DFT results

formula & space group & theory & Hill shear modulus [GPa] & Hill-averaged Young's modulus [GPa] & C$_{11}$ [GPa] & C$_{12}$ [GPa] & C$_{44}$ [GPa] & Poisson's ratio (Voigt–Reuss–Hill average) \\
\hline
Ca6ZrSe8 & Fm-3m & PET-OMat-S (machine-learned potential) & 27.83 & 68.11 & 88.41 & 17.41 & 23.63 & 0.224 \\